Simulation summary

formula; symmetry; case; functional; remark; result
Cl⁻ + Fe(CO)3⁺ ion-pair channel of gas-phase FeCl(CO)3 under electron impact; -; -; ωB97M-V//ωB97X-D3(BJ); "not checked against measurements; far from the other functionals; a ground state's spin is unsure"; thermodynamic threshold energy at 0 K 6.69 eV
surface step CH3C(CH2)C(CH2)CH2(ads) → CH2C(CH2)C(CH2)CH2(ads) + H(ads) on CsCl-structured RuSi(110) with mixed Ru/Si termination; -; -; harmonic transition-state theory on rev-vdW-DF2; this method missed its lab check on barriers; "log10 kf(200 °C) in s⁻¹ 4.7; log10 kf(300 °C) in s⁻¹ 6.1; log10 kf(400 °C) in s⁻¹ 7.2; lg(k_rev/s⁻¹) at 300 °C, site-normalised, unit coverages 8.2"
the aqueous cleavage of the Si-O bond of Si(CH3)-O at a corner of the cage Si4O6, whose other corners bear H (a cluster model of a low-k organosilicate) by water; -; 3 further explicit waters, in pure water, an alternative to the lowest path found, associative path; PBE0-D3(BJ)/SMD//B3LYP-D4; this method missed its lab check; free energy of activation ΔG_act (25 °C, max. rise from reactants or any prior minimum) 92.2 kJ mol⁻¹
hexagonal La2O3; P-3m1; Vac_{O}-Vac_{O} associate, charge -2, spin 1, on the O site with 6 La at a mean 2.73 Å and the O site with 4 La at a mean 2.39 Å, about Cs symmetry, nucleus: La with 6 O at 2.34 to 2.73 Å, 6.73 Å from the atom with the most spin, mean of 2 alike; DD-PBE0 on HSE06 geometries; "hardly checked against measurements for such a metal; the orbital term is left out, and may be large; the isotropic part lacks core polarization"; "¹³⁹La Fermi contact hyperfine coupling 12.8 MHz; anisotropic ¹³⁹La hyperfine coupling constant b (A∥ = a + 2b) 1.01 MHz"